Computed values

Compound  System  Theory  Remark  Result
diamond cubic silicon  complex formed by an interstitial fluorine atom and a substitutional germanium impurity, net spin 1 μB at charge 0 and 0 μB at charge -1, in a metastable form at charge -1  HISS  one charge is never the lowest (negative U); it has rearranged away from the named sites; the pair isn't bound at some charges; one charge would lose its carrier to a band  total mass-weighted distortion ΔQ (0/-1) 2.37 amu^½ Å; peak atomic displacement for the 0/-1 charge-state pair 0.27 Å
surface reaction HCO_ads → CH_ads + O_ads on HfN(100), Hf/N termination  -  RPBE//rev-vdW-DF2  not checked against measurements  reaction energy with each species adsorbed separately -0.04 eV
GaSb (F-43m) at a substitutional Mg doping level of 2.7×10²⁰ cm⁻³ (Ga-site dopant fraction x = 1.56%)  periodic array of neutral dopants, at the undoped r2SCAN+rVV10 lattice, no spin-orbit coupling  TASK on r²SCAN geometries  not checked against measurements  doping-induced valence band edge shift (aligned at the host cores) 0.031 eV; Bloch spectral weight of the VB edge 98 %; Mg character of the VBM 0.2 %; shift of the conduction band minimum on doping, referenced to the host atomic cores 0.028 eV; spectral weight retained by the conduction band edge 96 %; Mg contribution to the conduction band minimum 0.0 %
loss of one H atom from adsorbed (CH₃)₂NNH₂ to the Ru(0001) surface, leaving CH₃N(CH₂)NH₂* and H*, at a CH₂CHCH₂ precoverage of 2.9 per nm²  1.02 nm² cell  RPBE//rev-vdW-DF2  any barrier to entering the layer is left out  apparent activation barrier, referenced to the gas-phase reactant 1.53 eV
a-InZnO (In:Zn = 1:3)  O atom (neighbours Zn at 1.91 Å (which has 3 O), In at 2.11 Å (6 O), Zn at 2.13 Å (4 O), Zn at 2.18 Å (4 O); 2.73 Å from the defect) at an O vacancy (charge +2; the missing O was bonded to 4 Zn; nearest metals Zn at 1.5 Å, Zn at 1.9 Å, Zn at 2.8 Å, Zn at 2.9 Å and Zn at 3.0 Å)  r2SCAN  such values missed their lab check; a learned potential made the glass; includes a lasting rearrangement of the glass  ¹⁷O NMR quadrupolar coupling parameter C_Q -1.77 MHz; quadrupole asymmetry parameter η 0.81
interstitial H in amorphous In-Ga-Zn oxide (In:Ga:Zn = 1:2:1)  Fermi level at the conduction band minimum, against ½H2  HSE06 (relaxed in HSE06)  a learned potential made the glass; the activation energy is too high, to judge by measurements  sample-to-sample σ of the lowest-site formation energy plus long-range migration barrier, q = +1 0.15 eV
a shorted capacitor of tetragonal (P42/nmc) HfO2 (100) between Rh(110) electrodes  8 cation planes thick, clamped to the polar phase's lattice, pseudocubic indices, fourfold axis in the plane along the polar phase's long axis, fcc Rh strained to fit the film, abrupt single-domain model  r²SCAN+rVV10  not checked against measurements  lower principal misfit strain in the electrode fitted to the film (+ tensile, − compressive) -2.7 %; maximum in-plane principal strain applied to the electrode to match the film (positive for tension) -1.0 %
a-GaZnO (Ga:Zn = 1:1)  Ga atom (bonded to 4 O at 1.83 to 1.87 Å), defect-free, quenched sample 8  HSE06 on r²SCAN geometries  such values missed their lab check; a learned potential made the glass  quadrupole interaction constant C_Q of the ⁷¹Ga nucleus 20.2 MHz
GaP (F-43m) at a substitutional Al doping level of 7.7×10²⁰ cm⁻³ (Ga-site dopant fraction x = 3.12%)  periodic array of neutral dopants, at the undoped r2SCAN lattice, no spin-orbit coupling  TASK on r²SCAN geometries  the same calculation in HSE06 missed its lab check  calculated Δ(EC − EV) on doping for the host-like band edges 0.005 eV
SnO₂ (P42/mnm) doped on the Sn site at an atomic ratio V/(V+Sn) of 4.17% (1.1×10²¹ cm⁻³)  periodic array of neutral dopants, at the undoped r2SCAN lattice, no spin-orbit coupling  LAK on r²SCAN geometries  not checked against measurements  average energy of the next-to-lowest majority-spin V d band within the conduction band, from the valence band edge 4.13 eV; minimum energy of the second-lowest majority-spin V d band within the conduction band, measured from the valence-band edge 3.83 eV; highest energy of the second majority-spin V d-like level from the bottom in the conduction band above the top of the valence band 4.35 eV; occupation of the second-lowest majority-spin V d level in the CB 0.0 %; V character of the second-lowest majority-spin V d resonance in the conduction band 53 %
gas-phase ligand exchange between Co(TMEDA)Cl₂ and SiH(CH₃)₃ to give CoH(TMEDA)Cl and SiCl(CH₃)₃  tmeda: tetramethylethylenediamine  PBE0-D3(BJ)//ωB97X-D3(BJ)  not checked against measurements  ΔH of reaction at 298 K 67.6 kJ/mol
F-terminated Si₀.₅Ge₀.₅(100)-(2×1) surface with one F per dimer atom  etch step F(g) → F (on its neighbour Ge), with none of the surface's bonds parted, though Ge-Ge is stretched to 3.0 Å (the first reaction of F• near the Si-Ge back bond of (*Ge)2(*GeF)SiF), near the site: one Ge atom starts bonded to Si at 2.38, Ge at 2.44, Ge at 2.45, Ge at 2.45 Å, 1.22 nm² cell  rev-vdW-DF2//r²SCAN+rVV10  not checked against measurements; its electronic state is in doubt; one random arrangement of the alloy  reaction energy from the separated reactants to the product -3.24 eV